* 6-cation-layer free-standing (101̄0) slab of hexagonal wurtzite ZnO (P63mc), 2×1 cell, bare faces, 2 nitrogen in place of oxygen and 1 oxygen vacancy per 34 Å² cell, dopants in the second cation layer: LDA on r2SCAN+rVV10 geometries (remark: the same calculation in r2SCAN+rVV10 missed its lab check; unsure, as the film's gap is nearly or fully closed in r2SCAN+rVV10 with the dopants in the middle) dopant segregation energy ΔE_seg from the middle of the film (negative when favoured) -0.243 eV per N
* cubic SrTiO3 (Pm-3m), Pt on Ti's site: DD-RSH-CAM (remark: this charge state isn't settled) shortest Pt–O bond length, q = -2 2.03 Å, platinum displacement from the lattice site in the -2 charge state 0.00 Å
* pristine GaN(101̄0), ordered monolayer of the phosphonic acid C12H24F3O3P (R-PO(OH)2 → RPO3H* + H*, R = 12,12,12-trifluorododecyl, H* on a surface anion), surface density 3.04 molecules per nm², 1 in each cell: r2SCAN+rVV10 on rev-vdW-DF2 geometries (remark: not checked against measurements; protons moved, so the layer isn't quite the equation's product) monolayer formation energy per molecule from the uncoated substrate and the vapor (negative values favorable) -6.49 eV
* amorphous In-Zn oxide (In:Zn = 1:3), O atom (bonded to 4 Zn; 2.88 Å from the defect) at interstitial H (charge -1; as a hydroxyl; nearest metals Zn at 2.3 Å, Zn at 2.5 Å, Zn at 2.7 Å, In at 2.7 Å and In at 2.7 Å): DFT-r2SCAN (remark: such values missed their lab check; a learned potential made the glass; it may ionize in a larger cell; metals trap two of the electrons, and in HSE06 such forms are almost never as stable as charge +1) nuclear quadrupole coupling constant C_Q of ¹⁷O 2.52 MHz, electric-field-gradient (EFG) asymmetry η 0.43
* amorphous gallium-zinc oxide (5:1 Ga:Zn), O atom (bonded to 3 Ga at 1.84 to 2.02 Å), sample 5, generated by quenching, no defect introduced: HSE06 on r2SCAN geometries (remark: such values missed their lab check; a learned potential made the glass) nuclear quadrupole coupling constant C_Q of ¹⁷O 4.50 MHz
* surface reaction SiH₂Cl₂* → SiHCl₂* + H* on nickel-terminated δ-Ni₂Si(100) (axes b < a < c) precovered with 13.4 silicon atoms/nm², 1.05 nm² surface supercell: rev-vdW-DF2 (remark: this method missed its lab check on clean surfaces' barriers; the surface itself rearranges; it binds differently on the clean surface) coverage-induced shift of the transition-state energy from its clean-surface value, both relative to the gas phase 1.91 eV
* rutile SnO₂ (P4₂/mnm, #136), As dopant on an O site (AsO), charge state +5, off-site As (interstitial–vacancy-like), free-carrier scattering neglected, defect concentration 1×10²⁰ cm⁻³: r2SCAN + T-matrix and Boltzmann transport (remark: this method missed its lab check on dopants that give free carriers; the defect's scattering is probably a little low; its structure depends on the supercell's size) mean defect scattering rate of 1.5 THz phonons 18 ns⁻¹, mean defect scattering rate of 2 THz phonons 140 ns⁻¹, mean defect scattering rate of 3 THz phonons 220 ns⁻¹, mean defect scattering rate of 4 THz phonons 220 ns⁻¹, mean defect scattering rate of 6 THz phonons 240 ns⁻¹, mean defect scattering rate of 8 THz phonons 240 ns⁻¹
* hydroxyl-terminated hexagonal La₂O₃(0001) with a surface OH density of 10.0 nm⁻², reaction O-H* + O-AlMe2* → (O)2AlMe* + CH4 (later ligand exchange; following O-H* + AlMe3 → O-AlMe2* + CH4; the grafted Al is bonded to one O and one OH of the surface), surface cell area 1.20 nm²: transition-state theory on HSE06-D3(BJ)//r2SCAN+rVV10 (remark: r2SCAN+rVV10 missed its lab check on barriers; may be largely strain; other bonds change too) log10(k/s⁻¹) at 100 °C -3.4, log10(k/s⁻¹) at 200 °C -0.1, log10(k/s⁻¹) at 300 °C 2.0, log10(k/s⁻¹) at 400 °C 3.5
* Ta₂AlC (P6₃/mmc, #194), Fe diffusion via vacancies, replacing aluminum, with an aluminum-site vacancy as its partner: PBEsol on r2SCAN geometries (remark: the same calculation in r2SCAN missed its lab check; diffusion in real samples may be far faster) E_a for diffusion, equilibrium c_v, vs. bulk Al 3.92 eV
* 3C-SiC (F4̄3m, #216), Ag dopant on a Si site (AgSi), 3C polytype, charge -1, spin 1, about C3v symmetry, nucleus: Si with 4 C at 1.82 to 1.89 Å, 1.82 Å from the atom with the most spin, mean of 3 alike: DD-PBE0 on HSE06 geometries Voronoi spin population of the atom 0.002 electrons
* (111)-oriented bixbyite Y₂O₃ with a bare surface, surface O atom (bonded to H and 3 Y; 0.2 Å above the adsorbate-free surface's top heavy atom) beside reacted hexafluoroacetylacetone (enol) (split into C5HF6O2 (on Y) and H (on O)), adsorbate coverage of 0.52 per nm²: r2SCAN+rVV10 (remark: other products may be lower) O–H bond length 0.96 Å, shortest O–Y bond length 2.40 Å, longest O–Y bond 2.41 Å
* O vacancy near the interface of monoclinic HfO₂ with its (001) face on amorphous SiO₂, distance to interface 1 = 0.7 Å, in m-HfO₂: TASK (remark: one site in one model; a metastable level in HSE06; the defect moves or rebonds away from this site; its rebonding leaves an atom further out short of a bond; the same calculation in HSE06 missed its lab check) E_t − E_V (+1/0, m-HfO₂) 3.98 eV
* gas-phase protolysis Ru(C2H5)Cp(CO)2 + CH₃SH → Ru(C₂H₅)(CH₃S)(CO)₂ + CpH: PW6B95-D3(BJ)//ωB97X-D3(BJ) (remark: the same calculation in ωB97M-V missed its lab check on transition metals' reaction enthalpies) H(products) − H(reactants) at 298 K 127.8 kJ mol⁻¹
* monoclinic HfO₂, pair made of a N dopant on an O site and an In dopant on a Hf site (NO–InHf), charge +1, spin 1/2, on the O site with 3 Hf at a mean 2.08 Å, about C1 symmetry, nucleus: In with 6 O at 2.09 to 2.31 Å, part of the defect, 3.1 Å from the atom with the most spin: DFT-HSE06 NQCC of ¹¹⁵In 187 MHz, EFG asymmetry (V_xx − V_yy)/V_zz 0.38, Voronoi spin population of the atom 0.000 electrons
* adsorbate-free Al (111) facet, O atom (bonded to N, and to Al of the surface) of intact adsorbed N2O, adsorbate coverage of 0.91 per nm²: r2SCAN ΔSCF on r2SCAN+rVV10 geometries (remark: not checked against measurements; at best metastable, as a reacted form is lower) ΔBE(O 1s) vs. O bonded to N in N₂O(g) (adsorbate-free surface work function Φ added) -6.64 eV, O 1s BE shift, initial-state part (adsorbate-free surface WF added, reference: O bonded to N in gas-phase N₂O) -1.54 eV, electronic relaxation part of the work-function-corrected oxygen 1s XPS shift vs. O attached to N in N₂O vapour (Φ of the adsorbate-free surface added) -5.10 eV
* wet-etch step in which aqueous HF₂⁻ breaks the SiH-Si dimer backbond of the H-capped Si9 cage cut from Si(100), with 3 extra explicit water molecules and 1 M etchant, via an associative route other than the lowest route identified: r2SCAN-D4/SMD//B3LYP-D4 (remark: this method missed its lab check; rough, as a constrained structure stands in for a saddle) largest free energy barrier at 25 °C measured from the reactants or any preceding minimum 96.7 kJ mol⁻¹
* HfO₂ (polar orthorhombic, No. 29) doped with Sc and V on 9.38% and 9.38% of the cation sites respectively, 0 GPa, Hf₂₆Sc₃V₃O₆₄ quasirandom supercell, single configuration, single domain, 1-axis on the long axis, 3-axis on the polarization vector as defined from cubic fluorite: r2SCAN+rVV10 elastic constant C33 without internal-strain relaxation 450 GPa
* NiSi2 (Fm-3m), Cr migration by the vacancy mechanism, on Ni's site, paired with a vacancy of Ni: DFT-r2SCAN (remark: this method missed its lab check) diffusion activation energy at constant vacancy concentration 3.41 eV
* NH₃* + O* → NH₂* + OH* on Si/Ti-terminated C54-type TiSi₂(131) (a < b < c setting): rev-vdW-DF2 length of the breaking N-H bond in the transition state 1.76 Å, forming H-O bond distance at the TS 1.04 Å, TS imaginary mode frequency with a frozen slab (absolute value) 70 1/cm, net Bader charge of the adsorbate at the transition state -1.37 e, zero-point energy correction to the forward activation energy -0.09 eV
* chlorinated α-Al2O3(0001), with 5.1 terminal Cl and 5.1 bridging OH per nm², C atom (in C2H5Zn; bonded to 3 H and C) of the adsorbed product of the step O-H* + ZnEt2 → O-ZnEt* + C2H6, coverage 0.73 per nm²: HSE06 ΔSCF on r2SCAN+rVV10 geometries (remark: its lab check passed, but had no case like this; the product may have lower forms) C 1s binding energy (referenced to the vacuum level of the adsorbate-free surface, calibrated to one measured line) 289.92 eV
* amorphous indium-zinc oxide (1:2 In:Zn), Zn atom (with a share of the trapped electrons; neighbours O at 1.96, 2.02 and 2.06 Å; nearest metal Zn at 2.46 Å; 1.78 Å from the defect) at an O vacancy holding one H (charge -1; as H on metal; the missing O was bonded to 5 Zn; nearest metals Zn at 1.8 Å, Zn at 1.9 Å, Zn at 2.1 Å, Zn at 2.2 Å and Zn at 2.3 Å): r2SCAN ΔSCF (remark: not checked against measurements; a learned potential made the glass; it may ionize in a larger cell; metals trap two of the electrons, and in HSE06 such forms are almost never as stable as charge +1; without the cell's charged background, about 0.2 eV higher per unit of positive charge) zinc 2p core-level binding energy minus its mean value in the film without defects -0.17 eV
* amorphous indium-zinc oxide (5:1 In:Zn), O atom (bonded to 3 In and 1 Zn; 3.64 Å from the defect) at an O vacancy holding one H (charge +1; as H on metal; the missing O was bonded to 3 In; nearest metals In at 2.0 Å, In at 2.3 Å, In at 2.3 Å, Zn at 3.0 Å and In at 3.4 Å): LAK on r2SCAN geometries (remark: such values missed their lab check; a learned potential made the glass) nuclear quadrupole coupling constant C_Q of ¹⁷O 2.34 MHz
* adsorbed In monomer on the p(2×2) buckled-dimer phase of clean Si(100): HSE06//r2SCAN+rVV10 (remark: the same calculation in r2SCAN+rVV10 missed its lab check on barriers; may depend on the cell and k-mesh) surface migration energy by the hopping mechanism, easiest direction 0.308 eV, adatom migration barrier for hopping in the second most favorable direction 0.308 eV
* the aqueous cleavage of the Ge-O bond of Ge(OH)3-OSiH3 (a cluster model of SiGe's oxide) by acid hydrolysis with H3O⁺, 4 further explicit waters, etchant at 1 mol/L, associative path: ωB97M-V/SMD//B3LYP-D4 (remark: this method missed its lab check; probably too high, as the hydronium must stay beside the bond) IM3 adduct electronic energy (vs. free reactants) -25.2 kJ mol⁻¹, electronic energy change from the isolated reactants to the fourth TS (cleavage of the germanium–oxygen bond) -23.7 kJ mol⁻¹, electronic energy of the product complex relative to the isolated reactants -31.0 kJ mol⁻¹